crystal & space group & case & method & remark & result \\
\hline
AlN(0001), with OH on three in four of the top Al atoms and H2O on the rest & - & Zr atom (bonded to 4 Cl, and to 3 O of the surface) of intact adsorbed ZrCl4, coverage 1.00 per nm² & HSE06 ΔSCF on r2SCAN+rVV10 geometries & not checked against measurements; the slab has an unscreened polarization field; the surface is metastable, as it has a lower form; partly dissociated, with a bond stretched by over 18%; a bond of the surface opens; less sure for a transition metal in a compound & Zr 3d5/2 CLS relative to Zr coordinated to 4 Cl in an isolated ZrCl4 molecule -2.17 eV \\
rutile (TiO2) & - & F(O)-F(O) pair, charge +1, spin 1/2, about C1 symmetry, nucleus: O with 3 Ti at 1.88 to 2.03 Å, 2.03 Å from the atom with the most spin & HSE & this charge is never the stable one; the sign means little, as η is near 1 & C_Q(¹⁷O) 1.27 MHz; quadrupolar asymmetry parameter η_Q 0.93 \\
restructured α-cristobalite-phase SiO2(101) with NH2 present, following replacement of 1.2 NH2 per square nanometre by F & - & 1.63 nm² cell & HSE06//r2SCAN+rVV10 & the surface is metastable, as it has a lower form & surface-modification-induced change in vacuum level relative to the electrostatic potential at the slab center 0.65 eV \\
gaseous AsH(NEt2)2 & - & name: bis(diethylamino)arsine & G0W0@ωB97X-D3(BJ)//ωB97X-D3(BJ) & not checked against measurements & binding energy of the occupied level numbered 19 from the HOMO, degenerate sets counted once 20.1 eV; binding energy of the occupied level numbered 20 from the HOMO, degenerate sets counted once 20.8 eV; binding energy of the occupied level numbered 21 from the HOMO, degenerate sets counted once 22.9 eV; binding energy of the occupied level numbered 22 from the HOMO, degenerate sets counted once 23.3 eV; binding energy of the occupied level numbered 23 from the HOMO, degenerate sets counted once 24.2 eV; binding energy of the occupied level numbered 24 from the HOMO, degenerate sets counted once 27.5 eV \\
reactant complex of the gas-phase ligand exchange Cu(P(CH3)3)(acac) + SiH3N(CH3)2 → Cu(N(CH3)2)(P(CH3)3) + SiH3OC(CH3)(CHC(CH3)(O)) & - & singlet; acac: acetylacetonate & ωB97X-D3(BJ) & - & distance between the Cu and O atoms whose bond is broken in the reaction 2.05 Å; Cu-O Mayer bond order (bond broken by the reaction) 0.67; distance between the Si and N atoms whose bond is broken in the reaction 1.74 Å; Si-N Mayer bond order (bond broken by the reaction) 0.98; Cu-N bond distance (bond that forms during the reaction) 2.18 Å; Mayer bond order of the new Cu–N bond made by the reaction 0.22 \\
the aqueous cleavage of the Si-O bond of SiF3-OSiH3 (a cluster model of SiO2) by F⁻ & - & no further explicit waters, etchant at 1 mol/L, associative path & r2SCAN-D4/SMD//B3LYP-D4 & this method missed its lab check; rough, as its top isn't a saddle; with so few waters the barrier may be far off & Gibbs free energy barrier at 25 °C (largest rise from the reactants or any preceding minimum) 142.6 kJ/mol; per-bond log10 TST rate (rate in s⁻¹) for 1 M etchant at T = 25 °C -12.2 \\
β-Si3N4(0001) with 6.0 NH2 and 6.0 NH per nm² & - & etch step (*N)2(*NH)Ti(NH2) + HF(g) → (*N)2(*NH)TiF + NH3(g) (HF replacing NH2; Ti in place of the reacting Si atom), 1.50 nm² cell & r2SCAN+rVV10 & a proton is already shared or passed in the adsorbed state & ΔZPE for reactant adsorption 0.15 eV \\
stibnite Sb2S3 & Pnma, no. 62 & P(S) center, on the 4c site with 3 Sb neighbours at a mean 2.72 Å, with the pure elements as reservoirs & HSE & an unsure finite-size correction; not checked against measurements & E_form at the VBM (q = +5) -2.15 eV \\
zircon (ZrSiO4) & - & La(Zr)-La(Zr) pair, charge -1, spin 1/2, about Cs symmetry, nucleus: Zr with 8 O at 2.08 to 2.32 Å, 4.53 Å from the atom with the most spin & r2SCAN on HSE06 geometries & the isotropic part lacks core polarization; in a test radical the isotropic part was over 25% off the all-electron value & Zr-91 spin-dipolar hyperfine constant A_dip (A∥ = A_iso + 2A_dip) -2.60 MHz \\
vitreous HfSiO4 & - & reaction Si-O + HBr → Si-Br + H-O of one molecule with one Si-O bond, at one 1.61 Å bond picked for a low transition state, with the attacked Si bonded to 4 O, and the leaving O to 1 Si and 1 Hf at an angle of 109° to the bond & PBE0-D3(BJ) on r2SCAN+rVV10 geometries & barely checked against measurements; a learned potential made the glass; other bonds change too; probably about 0.2 eV too low, to judge by coupled cluster on molecules; the search is unsure in glasses with a metal; the attacked bond doesn't fully break; a higher saddle may lie on the way & transition-state energy relative to the gas-phase molecule and pristine glass 0.26 eV \\
surface reaction NH3_ads → NH2_ads + H_ads on Ru(0001) with 5.9 × 10¹⁴ cm⁻² of preadsorbed C2H5 & - & 1.02 nm² cell & harmonic transition-state theory on RPBE//rev-vdW-DF2 & - & log10 of the reverse rate coefficient in s⁻¹ per surface site at 300 °C, for unit coverages of the reacting species 3.4; log10 γ (reaction probability per gas-phase collision with the surface, no blocking by the layer, 300 °C) -15.1 \\
saddle-point geometry for N migrating into the stepped Ir(211) surface & - & the most weakly bound atom of an adsorbed layer of 5.5 N atoms/nm² (4 per cell), with the others left on the surface, between its most stable site on the surface and that up to 2.15 Å deep & rev-vdW-DF2 & - & vibrational wavenumber of N in the frozen host (lower of two modes normal to the path) 471 1/cm; N vibrational frequency (higher of two transverse modes, frozen lattice) 762 1/cm \\
MgZn7Se8 & F-43m & interstitial Mn, an ordered alloy & r²SCAN & - & distance between Mn and its nearest neighbor Se in the +2 charge state 2.50 Å; distance between Mn and its nearest neighbor Zn in the +1 charge state 2.44 Å \\
Mo & Im-3m, no. 229 & W-N pair (W on Mo's site and interstitial N), 108-site supercell, 2.17 Å apart, sharing 4 host neighbours, N beside 5 Mo & PBEsol on rescaled r2SCAN geometries & not checked against measurements & binding energy E_b (positive values indicate an attractive interaction) -0.091 eV \\
zinc-blende GaP & - & Ag(Ga) center, in its lowest form at each charge & HSE & the spin is unsure; not checked against measurements & relaxation volume of the defect with charge 0 4.7 Å^3; minimum dE_f/dε over defect orientations for biaxial tensile strain in the (001) plane, charge state 0 -64 meV/%; largest (most positive or least negative) strain derivative of the formation energy among defect orientations, (001) biaxial tension, q = 0 -12 meV/%; lowest slope of formation energy vs. tensile strain among defect orientations, uniaxial stress along [110], charge 0 -69 meV/%; highest slope of formation energy vs. tensile strain among defect orientations, uniaxial stress along [110], charge 0 6 meV/% \\
H2O2-mediated Mo–O bond scission in the MoO3 model cluster MoO2(OH)-OMoO2OH in water without cleavage of the etchant's O–O bond & - & 3 further explicit waters, etchant at 1 mol/L, a path on which the metal first binds the new group & ωB97M-V/SMD//B3LYP-D4 & this method missed its lab check; includes the metal's uptake of water; the metal may hold too few waters; forms with a further bridge, which can be much lower, were left out & electronic energy of the pre-reaction complex with respect to the separated reactants -75.1 kJ/mol; ΔE‡_el (separated reactants → TS1, Mo-O bond formation) -54.0 kJ/mol; electronic energy of the first intermediate (bond intact, new non-water ligand on the metal) relative to the separated reactants -72.0 kJ/mol; ΔE_el of INT2 vs. separated reactants (scissile bond intact, new non-aqua ligand on the metal) -86.6 kJ/mol; electronic energy of TS3 (H transfer) relative to the separated reactants -47.1 kJ/mol \\
Ru substituting for Ti at the coincidence interface of C54 TiSi2(001) with bcc Ta(110) & - & one solute atom per 1.18 nm², matched at 6:15 surface cells, rotated by 10.7°, Ta strained by 1.6% and 0.2%, with a the shortest axis and c the longest & GGA-PBEsol & the same calculation in r2SCAN missed its lab check; an idealized interface, with no sites tried inside the Ta; the conductor would break within itself first & Rice-Wang ΔW_sep per solute, solute retained on the cleaved Ta surface (< 0 embrittling) 2.30 eV \\
bare Cu(100) & - & band of the antisymmetric C-H stretch of CH3 bonded to N (2 modes per cell) at the reacting site after the step SiMe3(NMe2) → SiMe3* + NMe2*, 1.0 nm² cell & rev-vdW-DF2 & the product may have lower forms & average bond length for the stretching mode 1.109 Å \\
indium gallium oxide (amorphous, 3 In per 1 Ga) & - & O atom (bonded to 3 In; 3.83 Å from the defect) at an O vacancy holding one H (charge +1; as H on metal; the missing O was bonded to 3 In and 1 Ga; nearest metals In at 2.0 Å, In at 2.1 Å, Ga at 2.1 Å, In at 2.7 Å and Ga at 3.7 Å) & HSE06 on r2SCAN geometries & such values missed their lab check; a learned potential made the glass & ¹⁷O C_Q 5.24 MHz \\
θ-Al2O3 & C2/m & Mg on Al's site next to interstitial H, charge +1, spin 1/2, on the Al site with 6 O at a mean 1.93 Å, about C1 symmetry, nucleus: Al with 6 O at 1.87 to 1.98 Å, 1.98 Å from the atom with the most spin & HSE & HSE06, which gave the structure, may spread the hole too far; the isotropic part lacks core polarization & aluminum-27 A-tensor principal value closest to zero -13.0 MHz; intermediate-magnitude principal component of A(²⁷Al) -16.0 MHz; largest-magnitude principal value of the ²⁷Al hyperfine tensor -16.0 MHz \\
the aqueous cleavage of the Si-O bond of Si(OH)-O at a corner of the cage Si4O6, whose other corners bear H (a cluster model of SiO2) by H3PO4 & - & 3 further explicit waters, etchant at 1 mol/L, associative path & LC-ωPBE-D3(BJ)/SMD//B3LYP-D4 & this method missed its lab check; the change with temperature is unreliable & per-bond log10 TST rate (rate in s⁻¹) for 1 M etchant at T = 80 °C 3.1; per-bond log10 TST rate (rate in s⁻¹) for 1 M etchant at T = 160 °C 2.8 \\
amorphous ZrO2/amorphous Al2O3 heterostructure & - & O atom (bonded to 3 Al at 1.73 to 1.88 Å; 1.8 Å from the defect's centre; 4.8 Å into the amorphous Al2O3 from the interface) at an O vacancy (charge +2; 4.2 Å into the amorphous Al2O3 from the interface) in a stack & HSE06 ΔSCF & atoms' shifts narrowly missed their lab check; one small model of the interface; includes a wider rearrangement of the stack; includes this model's interface dipole & O 1s binding energy shift relative to the average inside the defect-free amorphous ZrO2 1.43 eV \\
gaseous Nb(O)Et3 & - & name: triethyloxoniobium & binary-encounter-Bethe (BEB) theory on G0W0 levels//ωB97X-D3(BJ) & not checked against measurements & electron collisional ionisation rate coefficient in a Maxwellian plasma with kT_e = 2 eV 6.5e-16 m³/s; electron collisional ionisation rate coefficient in a Maxwellian plasma with kT_e = 3 eV 5.3e-15 m³/s; electron collisional ionisation rate coefficient in a Maxwellian plasma with kT_e = 5 eV 3.4e-14 m³/s; electron collisional ionisation rate coefficient in a Maxwellian plasma with kT_e = 10 eV 1.8e-13 m³/s \\
an N vacancy near the interface of SiO2 on Si3N4 & - & 0.7 Å into the amorphous Si3N4 from interface 1 & TASK & one site in one model; a metastable level in HSE06; the same calculation in HSE06 missed its lab check & Fermi level above the amorphous Si3N4 VBM at which charge states 0 and -1 have equal formation energy 2.53 eV \\
amorphous In-Ga-Zn oxide (In:Ga:Zn = 10:1:1) & - & 13 non-hydroxyl O atoms (those within 4 Å of the defect) at interstitial H (charge -1; as a hydroxyl; nearest metals In at 2.5 Å, In at 2.7 Å, In at 2.8 Å, Ga at 2.8 Å and Ga at 2.9 Å) & r²SCAN & not checked against measurements; a learned potential made the glass; it may ionize in a larger cell; metals trap two of the electrons, and in HSE06 such forms are almost never as stable as charge +1; without the cell's charged background, about 0.2 eV higher per unit of positive charge & average initial-state O 1s core-level binding energy shift relative to the same atoms in the defect-free structure -0.10 eV \\
the gas-phase dissociative electron attachment e⁻ + IrCp(NCMe) → Ir(NCMe) + Cp⁻ & - & NCMe: acetonitrile & r2SCAN-D4//ωB97X-D3(BJ) & not checked against measurements & reaction threshold energy from thermochemistry at 0 K 3.02 eV \\
tetragonal rutile SnO2 & - & Sb(Sn)-In(Sn) pair, in its lowest form at each charge & DD-r2SCAN & not checked against measurements & relaxation volume of the defect with charge 0 1.1 Å^3; dE_f/dε for biaxial strain in the (001) plane, tension positive, q = 0 -13 meV/%; formation energy change per unit tensile strain under [100] uniaxial stress, defect charge 0 -3 meV/% \\
a Ga dangling bond (backed by three N) with added O near the interface of Al2O3 on Al0.25Ga0.75N(0001) & - & 0.8 Å into the Al0.25Ga0.75N from interface 1, the Ga face, (0001), of Al0.25Ga0.75N against Al2O3 & HSE & one site in one model; shallow levels aren't counted; a lower structure may be missing; the passivant also bonds to other atoms & charge state with minimum formation energy at the Al0.25Ga0.75N VBM 1 e; q(E_F = E_CBM), Al0.25Ga0.75N -1 e \\
NiSi2 & - & open step along [11-2] on the (111) surface, fluorite structure, unreconstructed, terrace ending in a whole Si-Ni-Si layer, one layer high, from the vicinal (375) surface with terraces 9.5 Å wide, second lowest-energy edge termination in PBEsol at midway chemical potentials, whose least coordinated atom is Si with 5 neighbours, stoichiometric, for the Si atom with 9 neighbours within 2.80 Å & GGA-PBEsol & - & displacement u_⊥ from the bulk lattice site (normal to the vicinal plane, positive outwards) 0.09 Å; mean bond strain with respect to the bulk crystal 0.0 % \\
SiHCl2 adsorbed on Si-terminated MnP-type RhSi(011) (axes b < a < c) precovered with 4.4 PF3 per nm² & - & 1.58 nm² cell & rev-vdW-DF2 & - & shortest Cl–Si bond length between adsorbate and surface 2.42 Å; shortest Si–Rh bond length between adsorbate and surface 2.29 Å; longest Cl-Si bond length in the adsorbate 2.22 Å; Si–H bond length in the adsorbate 1.48 Å \\
*Al(CH3)2Cl2 + *RuCl(CO)3 → *Ru(CH3)Cl(CO)3 + *Al(CH3)Cl2 on the mixed Al/Ru-terminated RuAl(110) surface & - & - & harmonic transition-state theory on optB88-vdW//rev-vdW-DF2 & the same calculation in rev-vdW-DF2 missed its lab check on barriers; the barrier may be far too high, as the path may not begin at the reactant's lowest pose; the path may not begin at the reactant's pose & log10 of the reverse rate coefficient in s⁻¹ per surface site at 300 °C, for unit coverages of the reacting species -8.4 \\
single S atom inserted into amorphous TiSi & - & in one cell, at the highest saddle of the easiest endless path, with nearby atoms Si 2.20, Ti 2.25, Ti 2.32, Ti 2.33 Å away, without zero-point energy & PBEsol on rescaled r2SCAN geometries & not checked against measurements; a site's energy may be too low, if the glass itself settled; a most stable site has a host atom moved to another place, and a lower one may have been missed; one hop may have a higher saddle; an unconverged hop may be higher; for H in metallic glasses such barriers are mostly above the measured ones; a learned potential made the glass & diffusion barrier 2.91 eV \\